Relaxed structures from a DFT study of a neutral Sn atom on Si's site in H-covered 3C-SiC(001)-2×1

They can include metastable forms and reference structures, such as a clean host or a free molecule. Learned potentials proposed many of the starting structures, and made any amorphous part.

A slab (C112H32Si111Sn), relaxed in r2SCAN+rVV10 with the first 48 atoms held:
256
Lattice="12.311 0 0 0 12.311 0 0 0 30" pbc="T T F"
H 0.355 1.539 6
H 2.723 1.539 6
H 6.511 1.539 6
H 8.878 1.539 6
H 0.355 4.617 6
H 2.723 4.617 6
H 6.511 4.617 6
H 8.878 4.617 6
H 0.355 7.694 6
H 2.723 7.694 6
H 6.511 7.694 6
H 8.878 7.694 6
H 0.355 10.772 6
H 2.723 10.772 6
H 6.511 10.772 6
H 8.878 10.772 6
C 0.739 1.539 7.01
C 2.339 1.539 7.01
C 6.894 1.539 7.01
C 8.494 1.539 7.01
C 0.739 4.617 7.01
C 2.339 4.617 7.01
C 6.894 4.617 7.01
C 8.494 4.617 7.01
C 0.739 7.694 7.01
C 2.339 7.694 7.01
C 6.894 7.694 7.01
C 8.494 7.694 7.01
C 0.739 10.772 7.01
C 2.339 10.772 7.01
C 6.894 10.772 7.01
C 8.494 10.772 7.01
Si 0 0 7.913
Si 3.078 0 7.913
Si 6.156 0 7.913
Si 9.233 0 7.913
Si 0 3.078 7.913
Si 3.078 3.078 7.913
Si 6.156 3.078 7.913
Si 9.233 3.078 7.913
Si 0 6.156 7.913
Si 3.078 6.156 7.913
Si 6.156 6.156 7.913
Si 9.233 6.156 7.913
Si 0 9.233 7.913
Si 3.078 9.233 7.913
Si 6.156 9.233 7.913
Si 9.233 9.233 7.913
C 4.617 0 8.925
C 10.772 0 8.925
C 4.617 3.078 8.925
C 10.772 3.078 8.925
C 4.617 6.156 8.925
C 10.772 6.156 8.925
C 4.617 9.233 8.925
C 10.772 9.233 8.925
C 1.539 0 9.146
C 7.694 0 9.146
C 1.539 3.078 9.146
C 7.694 3.078 9.146
C 1.539 6.156 9.146
C 7.694 6.156 9.146
C 1.539 9.233 9.146
C 7.694 9.233 9.146
Si 4.617 1.539 10.098
Si 10.772 1.539 10.098
Si 4.617 4.617 10.098
Si 10.772 4.617 10.098
Si 4.617 7.694 10.098
Si 10.772 7.694 10.098
Si 4.617 10.772 10.098
Si 10.772 10.772 10.098
Si 1.539 1.539 10.156
Si 7.694 1.539 10.156
Si 1.539 4.617 10.156
Si 7.694 4.617 10.155
Si 1.539 7.694 10.156
Si 7.694 7.694 10.155
Si 1.539 10.772 10.156
Si 7.694 10.772 10.156
C 3.108 1.539 11.211
C 6.126 1.539 11.211
C 9.263 1.539 11.211
C 12.281 1.54 11.211
C 3.108 4.617 11.211
C 6.125 4.617 11.211
C 9.263 4.617 11.211
C 12.281 4.617 11.211
C 3.108 7.694 11.211
C 6.125 7.694 11.211
C 9.263 7.694 11.211
C 12.281 7.694 11.211
C 3.108 10.772 11.211
C 6.126 10.772 11.211
C 9.263 10.772 11.211
C 12.281 10.771 11.211
Si 3.1 0 12.298
Si 6.135 0 12.298
Si 9.255 0 12.298
Si 12.289 0 12.297
Si 3.099 3.079 12.299
Si 6.134 3.078 12.299
Si 9.254 3.079 12.299
Si 12.289 3.079 12.298
Si 3.099 6.156 12.299
Si 6.134 6.156 12.299
Si 9.254 6.156 12.299
Si 12.289 6.156 12.299
Si 3.099 9.232 12.299
Si 6.134 9.233 12.299
Si 9.254 9.232 12.299
Si 12.289 9.232 12.298
C 1.539 0 13.368
C 4.617 0 13.404
C 7.695 0 13.369
C 10.772 0 13.403
C 1.539 3.079 13.369
C 4.617 3.079 13.404
C 7.694 3.079 13.37
C 10.772 3.079 13.404
C 1.539 6.156 13.37
C 4.617 6.156 13.405
C 7.694 6.156 13.371
C 10.771 6.156 13.404
C 1.539 9.232 13.369
C 4.617 9.232 13.404
C 7.694 9.232 13.37
C 10.772 9.232 13.404
Si 1.539 1.539 14.467
Si 4.617 1.54 14.48
Si 7.695 1.54 14.469
Si 10.772 1.54 14.479
Si 1.539 4.618 14.471
Si 4.617 4.617 14.483
Si 7.693 4.618 14.472
Si 10.77 4.618 14.483
Si 1.539 7.693 14.471
Si 4.617 7.694 14.483
Si 7.693 7.693 14.472
Si 10.77 7.693 14.483
Si 1.539 10.772 14.467
Si 4.617 10.771 14.48
Si 7.695 10.771 14.469
Si 10.773 10.771 14.479
C 3.079 1.539 15.56
C 6.155 1.54 15.563
C 9.237 1.541 15.562
C 12.309 1.539 15.561
C 3.08 4.618 15.565
C 6.153 4.618 15.567
C 9.233 4.619 15.567
C 12.308 4.617 15.564
C 3.08 7.693 15.565
C 6.153 7.693 15.567
C 9.233 7.692 15.567
C 12.308 7.694 15.564
C 3.079 10.772 15.559
C 6.155 10.771 15.563
C 9.237 10.77 15.562
C 12.309 10.772 15.561
Si 3.088 0 16.646
Si 6.146 0 16.648
Si 9.248 0 16.646
Si 12.302 0 16.649
Si 3.089 3.076 16.649
Si 12.3 3.077 16.65
Si 3.089 9.235 16.649
Si 12.3 9.234 16.65
Si 6.146 3.079 16.655
Si 9.243 3.079 16.653
Si 3.091 6.155 16.658
Si 6.143 6.156 16.661
Si 9.237 6.156 16.662
Si 12.298 6.156 16.653
Si 6.146 9.233 16.655
Si 9.243 9.232 16.653
C 1.54 0 17.712
C 7.7 0 17.704
C 1.538 3.077 17.713
C 7.698 3.081 17.72
C 1.536 6.156 17.716
C 7.686 6.156 17.733
C 1.538 9.234 17.713
C 7.698 9.23 17.72
C 4.615 0 17.757
C 10.775 0 17.762
C 4.614 3.074 17.761
C 10.773 3.076 17.764
C 4.619 6.156 17.778
C 10.77 6.155 17.77
C 4.614 9.237 17.761
C 10.773 9.235 17.764
Si 1.541 1.538 18.781
Si 7.699 1.534 18.775
Si 1.536 4.615 18.781
Si 7.682 4.617 18.805
Si 1.536 7.696 18.781
Si 7.682 7.694 18.805
Si 1.541 10.773 18.781
Si 7.699 10.777 18.775
Si 4.618 1.534 18.869
Si 10.776 1.537 18.873
Si 4.616 4.607 18.881
Si 10.772 4.611 18.873
Si 4.616 7.704 18.881
Si 10.772 7.7 18.873
Si 4.618 10.777 18.869
Si 10.776 10.774 18.873
C 0.022 1.538 19.917
C 3.061 1.538 19.917
C 6.179 1.512 19.903
C 9.218 1.535 19.914
C 6.16 4.535 19.917
C 0.016 4.615 19.92
C 3.055 4.613 19.914
C 9.217 4.614 19.929
C 0.016 7.696 19.92
C 3.055 7.698 19.914
C 9.217 7.697 19.929
C 6.16 7.776 19.917
C 0.022 10.773 19.917
C 3.061 10.773 19.917
C 6.179 10.799 19.903
C 9.218 10.776 19.914
Si 6.509 0 20.95
Si 6.5 3.023 20.944
Si 2.722 6.156 20.938
Si 6.5 9.288 20.944
Si 0.351 0 20.955
Si 2.732 0 20.954
Si 8.89 0 20.954
Si 0.348 3.075 20.956
Si 2.73 3.077 20.954
Si 8.885 3.066 20.958
Si 0.36 6.155 20.95
Si 9.041 6.156 20.984
Si 0.348 9.236 20.956
Si 2.73 9.234 20.954
Si 8.885 9.246 20.959
Sn 6.499 6.155 21.315
H 9.876 6.156 22.205
H 3.444 0 22.258
H 5.791 0 22.25
H 9.606 0 22.255
H 11.95 0 22.258
H 5.794 3.007 22.254
H 3.444 3.083 22.257
H 9.598 3.062 22.262
H 11.947 3.074 22.26
H 3.404 6.156 22.256
H 12.025 6.156 22.285
H 3.444 9.228 22.257
H 9.598 9.249 22.262
H 11.947 9.237 22.26
H 5.794 9.304 22.254
H 5.565 6.156 22.734

A slab (C112H32Si111Sn), relaxed in r2SCAN+rVV10 with the first 48 atoms held:
256
Lattice="12.311 0 0 0 12.311 0 0 0 30" pbc="T T F"
H 0.355 1.539 6
H 2.723 1.539 6
H 6.511 1.539 6
H 8.878 1.539 6
H 0.355 4.617 6
H 2.723 4.617 6
H 6.511 4.617 6
H 8.878 4.617 6
H 0.355 7.694 6
H 2.723 7.694 6
H 6.511 7.694 6
H 8.878 7.694 6
H 0.355 10.772 6
H 2.723 10.772 6
H 6.511 10.772 6
H 8.878 10.772 6
C 0.739 1.539 7.01
C 2.339 1.539 7.01
C 6.894 1.539 7.01
C 8.494 1.539 7.01
C 0.739 4.617 7.01
C 2.339 4.617 7.01
C 6.894 4.617 7.01
C 8.494 4.617 7.01
C 0.739 7.694 7.01
C 2.339 7.694 7.01
C 6.894 7.694 7.01
C 8.494 7.694 7.01
C 0.739 10.772 7.01
C 2.339 10.772 7.01
C 6.894 10.772 7.01
C 8.494 10.772 7.01
Si 0 0 7.913
Si 3.078 0 7.913
Si 6.156 0 7.913
Si 9.233 0 7.913
Si 0 3.078 7.913
Si 3.078 3.078 7.913
Si 6.156 3.078 7.913
Si 9.233 3.078 7.913
Si 0 6.156 7.913
Si 3.078 6.156 7.913
Si 6.156 6.156 7.913
Si 9.233 6.156 7.913
Si 0 9.233 7.913
Si 3.078 9.233 7.913
Si 6.156 9.233 7.913
Si 9.233 9.233 7.913
C 4.617 0 8.925
C 10.772 0.001 8.924
C 4.617 3.078 8.925
C 10.772 3.078 8.925
C 4.617 6.155 8.925
C 10.772 6.155 8.925
C 4.617 9.233 8.925
C 10.772 9.233 8.924
C 1.539 0 9.146
C 7.695 0 9.146
C 1.539 3.078 9.146
C 7.694 3.078 9.146
C 1.539 6.155 9.146
C 7.694 6.155 9.146
C 1.539 9.233 9.146
C 7.695 9.233 9.146
Si 4.617 1.539 10.098
Si 10.772 1.54 10.098
Si 4.617 4.617 10.099
Si 10.772 4.617 10.098
Si 4.617 7.694 10.098
Si 10.772 7.694 10.097
Si 4.617 10.772 10.097
Si 10.772 10.772 10.095
Si 1.539 1.539 10.156
Si 7.695 1.539 10.156
Si 1.539 4.617 10.156
Si 7.694 4.617 10.156
Si 1.539 7.694 10.156
Si 7.695 7.694 10.156
Si 1.538 10.772 10.155
Si 7.695 10.772 10.155
C 3.108 1.539 11.212
C 6.125 1.539 11.212
C 9.264 1.54 11.212
C 12.28 1.54 11.212
C 3.108 4.617 11.213
C 6.125 4.617 11.213
C 9.264 4.617 11.212
C 12.28 4.617 11.212
C 3.108 7.694 11.212
C 6.125 7.694 11.212
C 9.264 7.694 11.212
C 12.28 7.694 11.212
C 3.108 10.772 11.21
C 6.126 10.772 11.21
C 9.266 10.772 11.208
C 12.278 10.772 11.208
Si 3.098 -0.001 12.297
Si 6.135 -0.001 12.297
Si 12.287 -0.001 12.296
Si 3.099 3.078 12.301
Si 6.134 3.078 12.301
Si 9.255 3.079 12.3
Si 12.289 3.079 12.3
Si 3.099 6.155 12.301
Si 6.134 6.155 12.301
Si 9.255 6.155 12.3
Si 12.289 6.155 12.3
Si 3.098 9.234 12.297
Si 6.135 9.234 12.297
Si 9.257 9.235 12.296
Si 12.287 9.234 12.296
Si 9.257 12.31 12.296
C 10.772 0.001 13.407
C 1.538 3.078 13.371
C 4.617 3.078 13.408
C 7.695 3.078 13.371
C 10.772 3.079 13.407
C 1.538 6.155 13.371
C 4.617 6.155 13.408
C 7.696 6.155 13.371
C 10.772 6.155 13.407
C 1.535 9.236 13.364
C 4.617 9.235 13.402
C 7.699 9.236 13.364
C 10.772 9.232 13.407
C 1.535 12.308 13.364
C 4.617 12.309 13.402
C 7.698 12.308 13.364
Si 1.533 1.533 14.463
Si 4.617 1.535 14.48
Si 7.7 1.533 14.463
Si 10.772 1.541 14.486
Si 1.539 4.617 14.474
Si 4.617 4.617 14.487
Si 7.695 4.617 14.474
Si 10.772 4.617 14.486
Si 1.533 7.7 14.463
Si 4.617 7.698 14.48
Si 7.7 7.7 14.463
Si 10.772 7.693 14.486
Si 1.538 10.772 14.468
Si 4.617 10.772 14.482
Si 7.695 10.772 14.468
Si 10.772 10.772 14.483
C 3.067 1.526 15.55
C 6.166 1.526 15.55
C 3.067 7.708 15.55
C 6.166 7.708 15.55
C -0.001 1.541 15.569
C 9.234 1.541 15.569
C 3.08 4.617 15.573
C 6.153 4.617 15.573
C 9.235 4.617 15.57
C 12.31 4.617 15.57
C -0.001 7.692 15.569
C 9.234 7.692 15.569
C 0 10.772 15.565
C 3.079 10.772 15.564
C 6.154 10.772 15.564
C 9.233 10.772 15.565
Si 3.076 3.055 16.639
Si 6.157 3.055 16.639
Si 3.076 6.178 16.639
Si 6.157 6.178 16.639
Si 9.242 0 16.654
Si 12.302 0 16.654
Si 9.243 3.08 16.662
Si 12.301 3.08 16.662
Si 9.243 6.153 16.662
Si 12.302 6.153 16.662
Si 3.088 9.236 16.655
Si 6.146 9.236 16.655
Si 9.242 9.233 16.654
Si 12.302 9.233 16.654
Si 3.088 12.308 16.655
Si 6.146 12.308 16.655
C 1.539 0.002 17.722
C 7.694 0.002 17.722
C 4.617 2.934 17.682
C 1.541 3.084 17.736
C 7.692 3.084 17.736
C 1.541 6.149 17.736
C 7.692 6.149 17.736
C 4.617 6.299 17.682
C 1.539 9.231 17.722
C 7.694 9.231 17.722
C 10.772 3.08 17.776
C 10.772 6.153 17.776
C 10.772 9.236 17.763
C 4.617 9.252 17.775
C 4.617 12.292 17.775
C 10.772 12.308 17.762
Si 1.537 1.54 18.797
Si 7.697 1.54 18.797
Si 1.498 4.617 18.831
Si 7.736 4.617 18.831
Si 1.537 7.693 18.797
Si 7.697 7.693 18.797
Si 1.539 10.772 18.787
Si 7.694 10.772 18.787
Si 4.617 1.504 18.885
Si 10.772 1.531 18.873
Si 10.772 4.617 18.897
Si 4.617 7.729 18.886
Si 10.772 7.702 18.873
Si 4.617 10.772 18.882
Si 10.772 10.772 18.874
Sn 4.617 4.617 18.959
C 0.008 1.531 19.921
C 3.052 1.546 19.941
C 6.182 1.546 19.941
C 9.225 1.531 19.921
C 0.008 7.703 19.921
C 3.052 7.687 19.941
C 6.182 7.687 19.941
C 9.225 7.703 19.921
C 0.017 10.772 19.918
C 3.057 10.772 19.925
C 6.176 10.772 19.925
C 9.216 10.772 19.918
C 9.244 4.617 19.961
C 12.3 4.617 19.961
C 2.88 4.617 20.101
C 6.353 4.617 20.101
Si 0.293 3.054 20.99
Si 8.941 3.054 20.99
Si 0.293 6.179 20.989
Si 8.941 6.179 20.99
Si 0.342 9.238 20.959
Si 2.724 9.238 20.966
Si 6.509 9.238 20.965
Si 8.892 9.238 20.959
Si 0.342 12.306 20.959
Si 2.724 12.306 20.966
Si 6.509 12.306 20.965
Si 8.892 12.306 20.959
Si 2.655 3.032 21.051
Si 6.578 3.032 21.051
Si 2.655 6.201 21.051
Si 6.578 6.201 21.051
H 3.386 3.005 22.345
H 5.847 3.005 22.344
H 9.682 3.041 22.273
H 11.863 3.041 22.273
H 3.386 6.228 22.345
H 5.848 6.228 22.345
H 9.682 6.193 22.273
H 11.863 6.192 22.273
H 3.433 9.244 22.271
H 5.801 9.244 22.271
H 9.604 9.241 22.262
H 11.941 9.241 22.262
H 3.434 12.301 22.271
H 5.801 12.301 22.271
H 9.604 12.303 22.262
H 11.94 12.303 22.262

A slab (C112H32Si111Sn), relaxed in r2SCAN+rVV10 with the first 48 atoms held:
256
Lattice="12.311 0 0 0 12.311 0 0 0 30" pbc="T T F"
H 0.355 1.539 6
H 2.723 1.539 6
H 6.511 1.539 6
H 8.878 1.539 6
H 0.355 4.617 6
H 2.723 4.617 6
H 6.511 4.617 6
H 8.878 4.617 6
H 0.355 7.694 6
H 2.723 7.694 6
H 6.511 7.694 6
H 8.878 7.694 6
H 0.355 10.772 6
H 2.723 10.772 6
H 6.511 10.772 6
H 8.878 10.772 6
C 0.739 1.539 7.01
C 2.339 1.539 7.01
C 6.894 1.539 7.01
C 8.494 1.539 7.01
C 0.739 4.617 7.01
C 2.339 4.617 7.01
C 6.894 4.617 7.01
C 8.494 4.617 7.01
C 0.739 7.694 7.01
C 2.339 7.694 7.01
C 6.894 7.694 7.01
C 8.494 7.694 7.01
C 0.739 10.772 7.01
C 2.339 10.772 7.01
C 6.894 10.772 7.01
C 8.494 10.772 7.01
Si 0 0 7.913
Si 3.078 0 7.913
Si 6.156 0 7.913
Si 9.233 0 7.913
Si 0 3.078 7.913
Si 3.078 3.078 7.913
Si 6.156 3.078 7.913
Si 9.233 3.078 7.913
Si 0 6.156 7.913
Si 3.078 6.156 7.913
Si 6.156 6.156 7.913
Si 9.233 6.156 7.913
Si 0 9.233 7.913
Si 3.078 9.233 7.913
Si 6.156 9.233 7.913
Si 9.233 9.233 7.913
C 4.616 0 8.925
C 10.772 0 8.925
C 4.617 3.078 8.926
C 10.772 3.078 8.926
C 4.617 6.155 8.926
C 10.772 6.155 8.926
C 4.616 9.233 8.925
C 10.772 9.233 8.925
C 1.539 0.001 9.145
C 7.694 0 9.146
C 1.539 3.078 9.146
C 7.694 3.078 9.146
C 1.539 6.155 9.146
C 7.694 6.155 9.146
C 1.539 9.232 9.145
C 7.694 9.233 9.146
Si 4.616 1.539 10.099
Si 10.773 1.539 10.099
Si 4.616 4.617 10.099
Si 10.772 4.617 10.099
Si 4.616 7.694 10.099
Si 10.773 7.694 10.099
Si 4.615 10.772 10.097
Si 10.773 10.772 10.097
Si 1.539 1.54 10.155
Si 7.694 1.539 10.156
Si 1.539 4.617 10.156
Si 7.694 4.617 10.157
Si 1.539 7.694 10.155
Si 7.694 7.694 10.156
Si 1.539 10.772 10.152
Si 7.694 10.772 10.155
C 3.107 1.54 11.212
C 6.125 1.539 11.212
C 9.264 1.539 11.212
C 12.282 1.54 11.212
C 3.107 4.617 11.212
C 6.125 4.617 11.213
C 9.263 4.617 11.213
C 12.282 4.617 11.212
C 3.107 7.694 11.212
C 6.125 7.694 11.212
C 9.264 7.694 11.212
C 12.282 7.694 11.212
C 3.105 10.772 11.208
C 6.125 10.772 11.209
C 9.264 10.772 11.209
C 12.284 10.772 11.208
Si 3.098 3.079 12.301
Si 6.134 3.078 12.301
Si 9.255 3.078 12.301
Si 12.291 3.079 12.301
Si 3.098 6.155 12.301
Si 6.134 6.155 12.301
Si 9.255 6.155 12.301
Si 12.291 6.155 12.301
Si 3.096 9.235 12.297
Si 6.133 9.235 12.297
Si 9.256 9.235 12.297
Si 12.293 9.235 12.297
Si 3.096 12.31 12.297
Si 6.133 12.31 12.297
Si 9.256 12.31 12.297
Si 12.293 12.31 12.297
C 1.539 0.001 13.374
C 1.539 3.079 13.375
C 4.615 3.078 13.406
C 7.694 3.078 13.373
C 10.773 3.078 13.406
C 1.539 6.155 13.375
C 4.615 6.155 13.406
C 7.694 6.155 13.373
C 10.773 6.155 13.406
C 1.539 9.233 13.374
C 4.612 9.237 13.398
C 7.694 9.236 13.366
C 10.777 9.237 13.398
C 4.612 12.307 13.398
C 7.694 12.309 13.367
C 10.777 12.307 13.398
Si 1.539 1.541 14.477
Si 4.61 1.532 14.474
Si 7.694 1.534 14.467
Si 10.779 1.532 14.474
Si 1.539 4.617 14.478
Si 4.617 4.617 14.486
Si 7.694 4.617 14.476
Si 10.772 4.617 14.486
Si 1.539 7.693 14.477
Si 4.61 7.702 14.474
Si 7.694 7.699 14.467
Si 10.779 7.702 14.474
Si 1.539 10.772 14.475
Si 4.614 10.772 14.48
Si 7.694 10.772 14.469
Si 10.775 10.772 14.48
C 6.141 1.524 15.547
C 9.248 1.523 15.547
C 6.141 7.71 15.547
C 9.248 7.71 15.547
C 3.083 1.54 15.57
C 12.306 1.54 15.57
C 3.083 4.617 15.573
C 6.154 4.617 15.573
C 9.234 4.617 15.574
C 12.306 4.617 15.573
C 3.083 7.693 15.57
C 12.306 7.693 15.57
C 3.081 10.772 15.569
C 6.151 10.772 15.561
C 9.238 10.772 15.561
C 12.308 10.772 15.569
Si 6.132 3.052 16.635
Si 9.257 3.052 16.635
Si 6.131 6.181 16.635
Si 9.257 6.181 16.635
Si 3.09 0.001 16.659
Si 12.298 0.001 16.659
Si 3.094 3.079 16.664
Si 12.295 3.079 16.664
Si 3.094 6.154 16.664
Si 12.295 6.154 16.664
Si 3.09 9.232 16.659
Si 6.143 9.238 16.653
Si 9.246 9.238 16.653
Si 12.298 9.232 16.659
Si 6.143 12.306 16.653
Si 9.246 12.306 16.653
C 7.694 2.927 17.627
C 7.694 6.306 17.627
C 1.539 0 17.721
C 1.539 3.076 17.718
C 1.539 6.158 17.718
C 1.539 9.233 17.721
C 7.694 9.255 17.716
C 7.694 12.29 17.716
C 4.619 0.002 17.775
C 10.77 0.002 17.775
C 4.626 3.084 17.79
C 10.762 3.084 17.79
C 4.626 6.15 17.79
C 10.762 6.15 17.79
C 4.619 9.232 17.775
C 10.77 9.232 17.775
Si 1.539 1.539 18.79
Si 7.694 1.497 18.791
Si 1.539 4.617 18.78
Sn 7.695 4.617 18.848
Si 1.539 7.694 18.79
Si 7.694 7.736 18.791
Si 1.539 10.772 18.79
Si 7.694 10.772 18.786
Si 4.622 1.538 18.893
Si 10.767 1.538 18.893
Si 4.586 4.617 18.93
Si 10.803 4.617 18.931
Si 4.622 7.695 18.893
Si 10.767 7.695 18.893
Si 4.618 10.772 18.883
Si 10.771 10.772 18.883
C 0.02 1.54 19.928
C 3.058 1.54 19.928
C 6.181 1.539 19.939
C 9.208 1.539 19.939
C 0.057 4.617 19.923
C 3.021 4.617 19.923
C 0.02 7.693 19.928
C 3.058 7.693 19.928
C 6.181 7.694 19.939
C 9.208 7.694 19.939
C 0.019 10.772 19.925
C 3.059 10.772 19.925
C 6.176 10.772 19.923
C 9.213 10.772 19.923
C 6.001 4.617 20.163
C 9.387 4.617 20.163
Si 0.348 0 20.964
Si 2.73 0 20.964
Si 0.35 3.079 20.966
Si 2.728 3.079 20.966
Si 0.35 6.155 20.966
Si 2.727 6.155 20.966
Si 0.348 9.234 20.964
Si 2.73 9.234 20.964
Si 6.503 9.242 20.968
Si 8.886 9.242 20.968
Si 6.503 12.302 20.968
Si 8.886 12.302 20.968
Si 6.483 3.034 21.065
Si 8.906 3.034 21.065
Si 6.483 6.199 21.064
Si 8.906 6.199 21.065
H 3.442 0 22.267
H 11.947 0 22.267
H 3.466 3.095 22.255
H 11.923 3.095 22.255
H 3.466 6.138 22.255
H 11.923 6.138 22.255
H 3.442 9.234 22.267
H 5.789 9.249 22.27
H 9.6 9.249 22.27
H 11.947 9.234 22.267
H 5.789 12.296 22.27
H 9.6 12.296 22.27
H 5.829 2.867 22.39
H 9.56 2.867 22.39
H 5.83 6.366 22.39
H 9.559 6.366 22.39

A slab (C112H32Si111Sn), relaxed in r2SCAN+rVV10 with the first 48 atoms held:
256
Lattice="12.311 0 0 0 12.311 0 0 0 30" pbc="T T F"
H 0.355 1.539 6
H 2.723 1.539 6
H 6.511 1.539 6
H 8.878 1.539 6
H 0.355 4.617 6
H 2.723 4.617 6
H 6.511 4.617 6
H 8.878 4.617 6
H 0.355 7.694 6
H 2.723 7.694 6
H 6.511 7.694 6
H 8.878 7.694 6
H 0.355 10.772 6
H 2.723 10.772 6
H 6.511 10.772 6
H 8.878 10.772 6
C 0.739 1.539 7.01
C 2.339 1.539 7.01
C 6.894 1.539 7.01
C 8.494 1.539 7.01
C 0.739 4.617 7.01
C 2.339 4.617 7.01
C 6.894 4.617 7.01
C 8.494 4.617 7.01
C 0.739 7.694 7.01
C 2.339 7.694 7.01
C 6.894 7.694 7.01
C 8.494 7.694 7.01
C 0.739 10.772 7.01
C 2.339 10.772 7.01
C 6.894 10.772 7.01
C 8.494 10.772 7.01
Si 0 0 7.913
Si 3.078 0 7.913
Si 6.156 0 7.913
Si 9.233 0 7.913
Si 0 3.078 7.913
Si 3.078 3.078 7.913
Si 6.156 3.078 7.913
Si 9.233 3.078 7.913
Si 0 6.156 7.913
Si 3.078 6.156 7.913
Si 6.156 6.156 7.913
Si 9.233 6.156 7.913
Si 0 9.233 7.913
Si 3.078 9.233 7.913
Si 6.156 9.233 7.913
Si 9.233 9.233 7.913
C 4.616 0 8.928
C 10.773 0 8.931
C 4.61 3.062 8.911
C 10.773 3.079 8.931
C 4.616 6.155 8.929
C 10.772 6.156 8.93
C 4.61 9.249 8.911
C 10.773 9.232 8.931
C 7.698 0 9.146
C 7.714 3.061 9.132
C 7.714 9.25 9.132
C 1.539 0 9.15
C 1.54 3.079 9.151
C 1.538 6.156 9.15
C 7.69 6.156 9.156
C 1.54 9.233 9.151
Si 4.618 1.532 10.104
Si 10.773 1.539 10.106
Si 4.598 4.588 10.077
Si 7.708 4.59 10.136
Si 10.773 4.617 10.107
Si 4.598 7.723 10.077
Si 7.708 7.721 10.136
Si 10.773 7.695 10.107
Si 4.618 10.779 10.104
Si 10.773 10.772 10.106
Si 1.54 1.539 10.163
Si 7.699 1.533 10.161
Si 1.536 4.617 10.164
Si 1.537 7.694 10.164
Si 1.54 10.772 10.163
Si 7.699 10.778 10.161
C 6.122 4.455 11.109
C 6.122 7.855 11.11
C 3.109 1.539 11.223
C 6.129 1.515 11.22
C 9.265 1.539 11.225
C 12.282 1.539 11.224
C 3.107 4.619 11.226
C 9.261 4.619 11.227
C 12.28 4.618 11.225
C 3.107 7.692 11.226
C 9.261 7.692 11.227
C 12.28 7.693 11.225
C 3.109 10.772 11.223
C 6.129 10.797 11.22
C 9.265 10.773 11.225
C 12.282 10.772 11.224
Si 3.1 0 12.314
Si 6.137 0 12.315
Si 9.257 0 12.316
Si 12.291 0 12.314
Si 6.133 3.036 12.306
Si 3.098 3.078 12.315
Si 9.256 3.077 12.316
Si 12.29 3.078 12.315
Si 3.054 6.156 12.328
Sn 6.137 6.155 12.32
Si 9.297 6.156 12.33
Si 12.29 6.156 12.319
Si 3.098 9.233 12.315
Si 9.256 9.234 12.316
Si 12.29 9.233 12.315
Si 6.133 9.275 12.306
C 1.54 0 13.389
C 4.617 0 13.424
C 7.697 0 13.392
C 10.774 0 13.424
C 1.538 3.078 13.391
C 4.616 3.08 13.424
C 7.694 3.08 13.391
C 10.773 3.078 13.425
C 1.513 6.156 13.398
C 10.798 6.156 13.433
C 1.538 9.233 13.391
C 4.616 9.232 13.424
C 7.694 9.231 13.391
C 10.773 9.233 13.425
C 4.451 6.156 13.543
C 7.857 6.156 13.511
Si 1.539 1.539 14.493
Si 4.615 1.538 14.505
Si 7.696 1.538 14.495
Si 10.774 1.539 14.504
Si 1.532 4.614 14.501
Si 4.585 4.6 14.539
Si 7.726 4.6 14.529
Si 10.779 4.614 14.512
Si 1.532 7.697 14.501
Si 4.585 7.711 14.539
Si 7.726 7.711 14.53
Si 10.779 7.697 14.512
Si 1.539 10.773 14.493
Si 4.615 10.773 14.505
Si 7.696 10.773 14.496
Si 10.774 10.773 14.505
C 3.079 1.538 15.592
C 6.153 1.538 15.589
C 9.238 1.538 15.592
C 12.309 1.539 15.591
C 3.059 4.601 15.618
C 6.153 4.616 15.59
C 9.257 4.602 15.618
C 12.309 4.613 15.6
C 3.059 7.71 15.618
C 6.153 7.695 15.589
C 9.257 7.709 15.618
C 12.309 7.698 15.6
C 3.079 10.773 15.592
C 6.153 10.773 15.589
C 9.238 10.773 15.592
C 12.309 10.773 15.591
Si 3.088 0 16.682
Si 6.144 0 16.68
Si 9.247 0 16.682
Si 12.3 0 16.682
Si 3.079 3.068 16.695
Si 6.144 3.076 16.682
Si 9.255 3.069 16.695
Si 12.3 3.074 16.688
Si 3.081 6.156 16.69
Si 6.144 6.156 16.681
Si 9.253 6.156 16.691
Si 12.3 6.156 16.687
Si 3.079 9.243 16.695
Si 6.144 9.236 16.682
Si 9.255 9.242 16.695
Si 12.3 9.237 16.688
C 1.538 0 17.748
C 7.695 0 17.744
C 7.695 3.075 17.746
C 7.695 6.156 17.744
C 7.695 9.236 17.746
C 4.617 0 17.796
C 10.774 0 17.8
C 1.533 3.071 17.758
C 4.616 3.075 17.799
C 10.778 3.071 17.809
C 1.535 6.156 17.754
C 4.616 6.156 17.797
C 10.777 6.155 17.806
C 1.533 9.24 17.758
C 4.616 9.236 17.798
C 10.778 9.24 17.809
Si 1.536 1.535 18.823
Si 7.694 1.537 18.815
Si 1.537 4.615 18.82
Si 7.695 4.616 18.812
Si 1.537 7.697 18.82
Si 7.695 7.695 18.813
Si 1.536 10.777 18.823
Si 7.694 10.774 18.815
Si 4.617 1.537 18.909
Si 10.775 1.535 18.916
Si 4.616 4.616 18.907
Si 10.775 4.615 18.914
Si 4.616 7.695 18.907
Si 10.775 7.696 18.914
Si 4.617 10.774 18.909
Si 10.775 10.776 18.916
C 6.176 4.616 19.948
C 6.176 7.695 19.948
C 0.02 1.535 19.963
C 3.059 1.537 19.954
C 6.176 1.538 19.951
C 9.213 1.538 19.952
C 0.02 4.615 19.959
C 3.059 4.616 19.951
C 9.213 4.616 19.95
C 0.02 7.696 19.959
C 3.059 7.695 19.951
C 9.213 7.695 19.95
C 0.02 10.776 19.963
C 3.059 10.774 19.954
C 6.176 10.773 19.951
C 9.213 10.774 19.952
Si 0.352 0 21.003
Si 2.734 0 20.995
Si 6.503 0 20.99
Si 8.884 0 20.991
Si 0.35 3.077 20.995
Si 2.732 3.077 20.99
Si 6.503 3.078 20.987
Si 8.885 3.078 20.988
Si 0.35 6.156 20.994
Si 2.732 6.156 20.989
Si 6.503 6.156 20.985
Si 8.885 6.156 20.987
Si 0.35 9.235 20.995
Si 2.732 9.234 20.99
Si 6.503 9.233 20.987
Si 8.885 9.234 20.988
H 3.452 0 22.295
H 5.791 0 22.293
H 9.599 0 22.293
H 11.954 0 22.309
H 3.446 3.078 22.293
H 5.791 3.079 22.29
H 9.598 3.079 22.291
H 11.953 3.078 22.301
H 3.446 6.156 22.291
H 5.791 6.156 22.289
H 9.598 6.156 22.29
H 11.952 6.155 22.299
H 3.446 9.233 22.292
H 5.791 9.232 22.29
H 9.597 9.232 22.291
H 11.953 9.234 22.301
